Computed values

Ge5Si3Ta2 in R3m, rhombohedral; r²SCAN; volume 23 Å³/atom
Au3Cu5 in Cmmm, at 6 GPa; r²SCAN; density of states within about 0.2 eV of the Fermi level 0.276 states/eV per atom
Ba2CuO3 in Immm, orthorhombic, +1.5% isotropic strain within the (001) plane; r²SCAN; density of states within about 0.2 eV of the Fermi level 0.115 states/eV per atom; energy relative to the unstrained cell 3.507 meV/atom; mean in-plane stress, positive in tension 2.130 GPa
Al2AsIn2PSb2 in Fmm2, orthorhombic, uniaxial strain ∥ [100]: -2%; r²SCAN; volume 28 Å³/atom
Al3Bi2P in P3m1, trigonal; r²SCAN; density 5.250 g/cm³; mean distance to the nearest neighbour 2.558 Å; lattice constant a 4.282 Å; lattice constant c 10.55 Å; mean distance from the Bi site to its 4 nearest neighbours 2.694 Å
TiVSn2O8 in Immm; PET-OMat-S+D3(BJ) (machine-learned potential); volume 11 Å³/atom
F6TiZn in Fm-3m, cubic; PBEsol (remark: without LO-TO splitting); highest zone-center phonon 668 cm-1
Cd2Zn3Se5 in Imm2; SOGGA; formation energy -0.6 eV/atom